| crystal | case | method | remark | bond distance R(Sn–O) [Å] | bond distance R(Sn–N) [Å] | shortest Sn(adsorbate)–O(surface) bond length [Å] | longest Sn–O bond length to the surface [Å] | height along the surface normal, measured from the adsorbate-free slab's topmost heavy atom [Å] |
|---|---|---|---|---|---|---|---|---|
| hydroxylated rutile SnO₂(110) (OH_t 4.7 nm⁻², OH_br 4.7 nm⁻²) | Sn atom (in C2H8NOSn; bonded to O and N, and to 3 O of the surface) of the adsorbed product of the step (O)2Sn(NMe2)2* + H2O → (O)2Sn(NMe2)(OH)* + HNMe2 (earlier: Sn(NMe2)4 binds at O-H and loses NMe2 as HNMe2, then the grafted group loses NMe2 as HNMe2 to another O-H), at a coverage of 0.78/nm² | r2SCAN+rVV10 | one NMe2 had taken a further hydrogen beforehand, which the equation doesn't show; the product may have lower forms | 1.97 | 2.23 | 1.94 | 2.15 | 0.7 |